DFT results

Compound & Symmetry & Case & Functional & Result \\
\hline
Pb$_2$Y & Cmcm & +1.5% biaxial strain parallel to (100), zero out-of-plane strain & r2SCAN meta-GGA & mean distance to the nearest neighbour 3.219 Å; shortest distance from Y to its first shell of neighbours 3.259 Å; longest distance from Y to its first shell of neighbours 4.032 Å \\
Ba$_2$O$_9$SrW$_2$ & R$\bar{3}$m & shear strain of +1.12% between the [1$\bar{1}$00] and [0001] directions & r2SCAN meta-GGA & mean distance to the nearest neighbour 2.076 Å; shortest distance from Ba to its first shell of neighbours 2.800 Å; longest distance from Ba to its first shell of neighbours 3.040 Å \\